| formula | symmetry | system | theory | remark | result |
|---|---|---|---|---|---|
| MgTaNi2(110) surface | P4/mmm | 6.5 Å film | HSE06 | - | work function 4.12 eV |
| Y2Ni6Al3Tl | C2/m | - | TM | doubtful: it includes the strain energy of another functional's geometry | energy of mixing from YNi3Al2 and YNi3Tl2 in the Cmmm structure 5.117 meV/atom |